AcBa2BiO6 in Fm-3m, No. 225 was studied in r2SCAN, where its E_form equals -2.5 eV atom⁻¹.
Lu4W3Mo3O24 in P1 was studied in r2SCAN, where its E_form equals -2.8 eV atom⁻¹.
Br7Cr3F6K4 in P-6, No. 174 was studied in r2SCAN+U, where its E_form equals -2.2 eV atom⁻¹.
Within r2SCAN+U+rVV10, Mn2O7Si2 in Cm, No. 8 is found to have an E_form of -2.6 eV atom⁻¹.
Ba2IrS6V in P-3m1, No. 164 was studied in r2SCAN+rVV10, where its E_form equals -1.4 eV atom⁻¹.
Within r2SCAN, ReCl4 in Pm-3m is found to have an E_form of -0.1 eV atom⁻¹.
Within PBE, SiTa3 in I-4, No. 82 (no spin) is found to have an E_form of -0.4 eV atom⁻¹. Experimentally, SiTa3 (P42/n) has a formation enthalpy of -37 kcal/mol (298 K).
Within PBE, BiILa4O4 in Cmmm, No. 65 is found to have an E_form of -2.8 eV atom⁻¹.